Calculated properties

We ran DFT (r2SCAN) on Ti4TaOs [C2/m] and found that its shear modulus of elasticity is 73 GPa and its modulus of elasticity is 190 GPa.
When GeSiTe$_{3}$ [No. 162] is calculated with r2SCAN+rVV10, the shear modulus of elasticity is 13 GPa and the modulus of elasticity is 35 GPa.
When AlFe$_{8}$Mg$_{3}$ [No. 156] is calculated with DFT (r2SCAN), the shear modulus of elasticity is 57 GPa and the modulus of elasticity is 145 GPa.
We ran DFT (r2SCAN) on W2As3 [C2/m] and found that its shear modulus of elasticity is 86 GPa and its modulus of elasticity is 215 GPa.